otherwise H-covered 4H-SiC(000-1) with bilayer steps, reaction SiHCl3(g) → SiCl3* + H* (dissociative adsorption; SiCl3 goes to the C atom and H to the Si atom) at an atom of a step's edge and a top atom bonded to it (bare Si and bare C), 2.62 nm² cell by rev-vdW-DF2//r2SCAN+rVV10 (remark: r2SCAN+rVV10 missed its lab check on barriers) => activation energy from the adsorbed state 0.22 eV, transition-state energy relative to the separated reactants -0.25 eV, reverse activation energy 2.80 eV, overall energy barrier (largest rise from any state to a later one) 0.22 eV
4-layer stack of H-MoTe2 in AbA BaB AbA BaB stacking, site order: bottom to top, uppercase = anion by rev-vdW-DF2 with spin-orbit coupling (remark: not checked against measurements) => projected weight of the lowest-energy conduction band state on layer 1 from the bottom 15 %, projected weight of the lowest-energy conduction band state on layer 2 from the bottom 35 %, projected weight of the lowest-energy conduction band state on layer 3 from the bottom 35 %, projected weight of the lowest-energy conduction band state on layer 4 from the bottom 15 %